formula & space group & system & functional & remark & result \\
\hline
YbSb2S4 & Pnma & - & r2SCAN meta-GGA & - & occupation n_3p per S atom 4.6; E$_{F}$-referenced center of mass of the occupied S 3p partial DOS -3.06 eV \\
Na$_{3}$Ce$_{2}$AgSe$_{6}$ & C2/m & - & r²SCAN+rVV10 & - & m*$_{h}$ (5° off [101]) 2.0 mₑ; effective mass of holes in the b direction 5.3 mₑ; m*$_{h}$ (6° off [10$\bar{1}$]) 6.9 mₑ \\
DyGa & Cmcm & - & r2SCAN meta-GGA & - & average Dy Bader charge 1.44 e; average Ga Bader charge -1.44 e \\
Sn3AsTe2 & C2/c & - & r²SCAN+rVV10 & - & shortest Sn–As distance 2.87 Å; shortest Sn–Te distance 3.06 Å \\
Ti$_{2}$TaNb$_{2}$B$_{6}$ & Cmmm & - & r2SCAN meta-GGA & - & reflectance (λ = 450 nm) 45 %; reflectance (λ = 550 nm) 48 %; reflectance (λ = 633 nm) 50 %; reflectance (λ = 650 nm) 51 % \\
CsTl2ZnF5 & I4/mcm & - & r2SCAN meta-GGA & - & electron effective mass 0.50 mₑ \\
Ba$_{3}$Pt$_{2}$Au$_{3}$ & Cmcm & - & r2SCAN meta-GGA & - & bare plasma frequency ω$_{pl}$ 2.30 eV; r.m.s. Fermi speed 5.13 ×10⁵ m/s; ρ$_{0λ}$ product 49.9 ×10⁻¹⁶ Ω m²; plasma frequency along the direction where it is lowest 1.55 eV; maximum plasma frequency 2.78 eV; ρλ product along the best axis 32.1 ×10⁻¹⁶ Ω m² \\
Ni$_{3}$Ge & Pmmn & - & r2SCAN meta-GGA & - & interband part of Im ε(ω) at a photon energy of 0.5 eV 79; interband part of Im ε(ω) at a photon energy of 0.75 eV 44; interband part of Im ε(ω) at a photon energy of 1 eV 34; interband part of Im ε(ω) at a photon energy of 1.25 eV 29; interband part of Im ε(ω) at a photon energy of 1.5 eV 25; interband part of Im ε(ω) at a photon energy of 2 eV 17 \\
HfTi$_{2}$Ni$_{3}$PdAs$_{4}$ & Pm & - & r2SCAN meta-GGA & - & hafnium electric field gradient (V$_{zz}$) -14.3 ×10²¹ V/m²; η$_{Q}$(Hf) 0.65; absolute value of eQV_zz/h at the hafnium nucleus 1162 MHz; Hf NQR frequency ν$_{NQR}$ (highest line) 238 MHz \\
Mg$_{2}$In$_{2}$Se$_{4}$S & P$\bar{3}$m1 & - & r²SCAN+rVV10 & - & absolute value of eQV_zz/h at the indium nucleus 196 MHz; In NQR frequency ν$_{NQR}$ (highest line) 32.6 MHz; sulfur electric field gradient (V$_{zz}$) -3.75 ×10²¹ V/m²; η$_{Q}$(S) 0.00; absolute value of eQV_zz/h at the sulfur nucleus 6.29 MHz; S NQR frequency ν$_{NQR}$ (highest line) 3.15 MHz \\
La$_{2}$CoCu & P2$_{1}$/m & - & r2SCAN meta-GGA & - & formation enthalpy -0.01 eV/atom \\
Rb$_{2}$Li$_{14}$Hf$_{3}$O$_{14}$ & Immm & - & r2SCAN meta-GGA & - & occupation n_4p per Rb atom 5.9; occupied Rb 4p band centre relative to the VBM -9.89 eV; occupation n_5d per Hf atom 1.8; occupied Hf 5d band centre relative to the VBM -2.57 eV; occupation n_2p per O atom 5.3; occupied O 2p band centre relative to the VBM -1.50 eV \\
Au$_{4}$In$_{2}$Bi$_{3}$ & C2/m & - & r²SCAN+rVV10 & - & average volume per atom 24.5 Å³ per atom \\
YBiTe$_{3}$ & P2$_{1}$/m & - & r²SCAN+rVV10 & - & average Y Bader charge 1.85 e; average Bi Bader charge 0.82 e; average Te Bader charge -0.89 e \\
mercury(I) fluoride & I4/mmm & - & r²SCAN+rVV10 & - & fluorine electric field gradient (V$_{zz}$) 7.06 ×10²¹ V/m²; η$_{Q}$(F) 0.00 \\
Y$_{2}$MgRh$_{4}$P$_{3}$ & P$\bar{4}$m2 & - & r2SCAN meta-GGA & - & average volume per atom 16.4 Å³ per atom \\
Rb$_{2}$AmCl$_{5}$ & Pnma & - & r²SCAN+rVV10 & - & occupied Cl 3p band centre relative to the VBM -2.32 eV \\
MnSeS & R3m & - & r²SCAN+rVV10 & - & dE_g/dP -63.5 meV/GPa; calculated volumetric deformation potential of the energy gap 1.91 eV; calculated dE_g^dir/d ln V 1.04 eV; d ln M/d ln V 0.27; bulk modulus (K) 30.0 GPa \\
YIrPdSi$_{2}$ & I$\bar{4}$m2 & - & r2SCAN meta-GGA & - & lightness in the CIE L*a*b* color space 78; CIELAB a* -4; CIELAB yellow-blue coordinate b* 8; CIE 1976 a,b chroma 9 \\
La$_{2}$Ge$_{2}$Se & R$\bar{3}$m & - & r²SCAN+rVV10 & - & partial DOS of La 5d states at E$_{F}$ per eV and La atom 0.50; partial DOS of La 4f states at E$_{F}$ per eV and La atom 0.12; partial DOS of Ge 4s states at E$_{F}$ per eV and Ge atom 0.037; partial DOS of Ge 4p states at E$_{F}$ per eV and Ge atom 0.23; partial DOS of Se 4p states at E$_{F}$ per eV and Se atom 0.058 \\
NaEuSiO4 & Pnma & - & r2SCAN meta-GGA & - & average Na Bader charge 0.88 e; average Eu Bader charge 2.16 e; average Si Bader charge 3.30 e; average O Bader charge -1.58 e \\
Hf$_{3}$O$_{3}$N$_{2}$ & Cm & - & r2SCAN meta-GGA & - & electron effective mass 1.10 mₑ \\
BaSr2SbN & P4/mmm & 121Sb Mössbauer spectrum & r²SCAN+rVV10 & - & chemical isomer shift of antimony with respect to InSb 1.43 mm/s; Sb quadrupole coupling constant -3.85 mm/s; antimony electric field gradient (V$_{zz}$) 8.77 ×10²¹ V/m²; η$_{Q}$(Sb) 0.00 \\
Sc$_{2}$Cu$_{2}$Ga & P4/mbm & - & r2SCAN meta-GGA & - & volume-normalized absorption cross section of a small nanosphere in water (400–700 nm) 19 μm²/μm³; volume-normalized absorption cross section of a small nanosphere in water (700–1350 nm) 5.3 μm²/μm³ \\
CrFe$_{2}$Ru & P4/mmm & 99Ru nuclear gamma resonance (NGR) spectrum & r2SCAN meta-GGA & - & Ru IS vs. Ru metal -0.01 mm/s; Ru quadrupole coupling constant -0.24 mm/s; ruthenium electric field gradient (V$_{zz}$) -3.13 ×10²¹ V/m²; η$_{Q}$(Ru) 0.00 \\
MnInSn$_{2}$Se$_{5}$ & Cmc2$_{1}$ & - & r²SCAN+rVV10 & - & total magnetic moment per atom 0.44 μB per atom \\
Nd$_{4}$FeOS$_{6}$ & P6$_{3}$mc & - & HSE06 hybrid DFT & 4f levels left out & calculated minimum direct band gap 2.68 eV \\
(NHXeSF$_{5}$)(AsF$_{6}$) & P$\bar{1}$ & - & r²SCAN+rVV10 & - & absolute value of eQV_zz/h at the nitrogen nucleus 6.44 MHz; N NQR frequency ν$_{NQR}$ (highest line) 6.21 MHz; hydrogen electric field gradient (V$_{zz}$) 2.97 ×10²¹ V/m²; η$_{Q}$(H) 0.21; absolute value of eQV_zz/h at the hydrogen nucleus 0.205 MHz; H NQR frequency ν$_{NQR}$ (highest line) 0.164 MHz \\
Zn$_{9}$Ga$_{2}$Al & P4/mmm & - & r2SCAN meta-GGA & elastically unstable & stiffness matrix element C$_{11}$ 156 GPa; stiffness matrix element C$_{12}$ 50.4 GPa; stiffness matrix element C$_{13}$ 49.0 GPa; stiffness matrix element C$_{33}$ 153 GPa; stiffness matrix element C$_{44}$ -8.9 GPa; stiffness matrix element C$_{66}$ -2.8 GPa \\
K$_{3}$Ba$_{2}$PaO$_{6}$ & C2/m & - & r2SCAN meta-GGA & - & calculated lowest direct energy gap with spin–orbit effects 3.59 eV \\
Ba3Sr2Au3 & Cm & - & r2SCAN meta-GGA & - & DOS at E$_{F}$ with SOC 0.73 per eV per atom \\
Pd$_{3}$Au$_{2}$Bi$_{2}$ & C2/m & - & r2SCAN meta-GGA & - & reflectance (λ = 450 nm) 57 %; reflectance (λ = 550 nm) 58 %; reflectance (λ = 633 nm) 60 %; reflectance (λ = 650 nm) 60 % \\